{"formula": "prereaction complex for gas-phase formation of Sn(CH3)2F2 and CH4 from Sn(CH3)3F and HF by protonolysis", "case": "total electron spin 0", "xc": "ωB97X-D3(BJ)", "r(H–C) for the bond made in the reaction [angstrom]": 3.37, "MBO of the H–C bond that forms in the reaction": 0.00}
{"formula": "reactant complex of the gas-phase protolysis NbH3Cp2 + HCOOH → NbH3(HCOO)Cp + CpH", "case": "total electron spin 0", "xc": "ωB97X-D3(BJ)", "r(H–C) for the bond made in the reaction [angstrom]": 2.86, "MBO of the H–C bond that forms in the reaction": 0.00}
{"formula": "the transition state of the gas-phase protolysis Al(CH3)2(NH2) + NH3 → Al(CH3)(NH2)2 + CH4", "case": "singlet path", "xc": "ωB97X-D3(BJ)", "length of the forming H–C bond [angstrom]": 1.44, "Mayer bond index for the forming H-C bond": 0.42}
{"formula": "the reactant complex of the gas-phase protolysis Si(CH3)4 + HI → SiI(CH3)3 + CH4", "case": "singlet", "xc": "ωB97X-D3(BJ)", "r(H–C) for the bond made in the reaction [angstrom]": 3.17, "MBO of the H–C bond that forms in the reaction": 0.00}